Within DFT (r2SCAN), LaRh2Zn4 (space group I4/mmm) is found to have a V/N of 16 A^3/atom. BiNi2ScO6 (space group R3) was studied in DFT (r2SCAN), where its computed band gap equals 0.8 eV. Within r2SCAN+rVV10, Cs4BaI6 (space group R-3c) is found to have a modulus of rigidity (G) of 6 GPa and a tensile modulus of 15 GPa. Within DFT (r2SCAN), the (10-11) surface of Ag7In6 (space group R-3m) is found to have an E_surf of 0.5 J/m^2. Within DFT (r2SCAN), Sm2Ta2O7Cl2 (space group C2/m) is found to have a ρ of 7.48 g/cc and an E_compound − E_competing phases of -14 meV atom⁻¹. Mg at an interstitial site in chernovite-(Y) (YAsO4) was studied in DFT (r2SCAN) (remark: with the framework broken), where its Mg binding energy (one added atom) equals 0.45 eV. Within DFT (r2SCAN), L12 ScIr3 is found to have a spin polarization of the current (negative for minority spin) of 0.00 %, a min. plasma freq. over all directions of 6.28 eV, a largest principal value of the plasma frequency tensor of 6.28 eV, a ρλ product of 6.3 10⁻¹⁶ Ω m², a best-axis resistivity scaling figure of merit ρ0 × λ of 6.3 10⁻¹⁶ Ω m² and a worst-axis ρλ product of 6.3 10⁻¹⁶ Ω m². AgCuInGaTe4 (space group I-4) was studied in DFT (r2SCAN), where its ρ equals 5.90 g/cc, its E_compound − E_competing phases equals 6 meV atom⁻¹ and its cohesive energy of the solid equals 2.99 eV per atom. Sn on the Bi site in La4Bi2O9 (space group P1) was studied in the study of a defect (r2SCAN, against HSE06's band edges), where its defect formation energy at mid-gap under the most favorable growth conditions equals 0.91 eV. Within DFT (r2SCAN), Ga10Si2O19 (space group Pm) is found to have an ε_STH − ε_VBM of 2.28 eV and a self-trapping energy of the hole polaron of 0.962 eV. SrSc2O4 (space group Cmcm) was studied in r2SCAN+rVV10, averaged at 300 K, where its average hole effective mass equals 3.43 m_e. The (100) surface of Zr5N2 (space group C2/c) was studied in DFT (r2SCAN), where its molecular H2O adsorption energy (DFT, r2SCAN) equals -1.20 eV. Cu2CdSiSe4 (space group I-42m) was studied in the study of doping limits (r2SCAN+rVV10, against HSE06's band edges), where its n-type dopability limit below the conduction-band minimum (CBM) equals 0.71 eV and its p-type pinning level E_pin − E_VBM equals 0.11 eV. The (10-11) surface of PrPt4B (space group P6/mmm) was studied in DFT (r2SCAN), where its work function Φ equals 4.2 eV. Within DFT (r2SCAN), Cu6CdO8 (space group Fm-3m) is found to have a ρ of 5.39 g/cc, an E_compound − E_competing phases of 64 meV atom⁻¹, a cohesive energy of the solid of 3.90 eV per atom and a total density of states (TDOS) at EF of 0.25 per eV per atom. Within r2SCAN+rVV10, the (105) surface of MgHgSn2P4 (space group I-4) (remark: may be polar) is found to have an E_surf of 0.9 J/m^2.